We ran PET-MAD-S 1.6 (machine-learned potential) on In6PAs5 (#21) and found that its polycrystalline shear modulus in the Voigt-Reuss-Hill approximation is 24.61 GPa, its Young's modulus (Voigt–Reuss–Hill average) is 64.52 GPa, its Voigt-Reuss-Hill Poisson ratio ν_VRH is 0.311, its estimated Vickers hardness (empirical correlation) is 3.717 GPa, its longitudinal acoustic velocity (polycrystalline average) is 4.066 km s⁻¹ and its speed of sound (shear waves, polycrystal) is 2.131 km s⁻¹.